Simulation summary

At the r2SCAN molecular dynamics level, the recoil ejection of HfF5 from the surface of reconstruction of clean monoclinic HfO₂(001) in which 2 F were then put in place of O at 8.5 per nm² (kick away from the surface along its normal, on HfF₅ as a whole incl. bridging ligands, 1 Hf-O, 1 Hf-F and 5 F-Hf anchoring bonds, Hf 1.57 Å below the topmost atom, 1.06 nm² cell, 0 K) (remark: not checked against measurements; may be off, as the trajectory didn't conserve energy well) shows an est. post-escape outward K.E. of HfF₄ (recoil energy 9.425 eV) of 0.22 eV.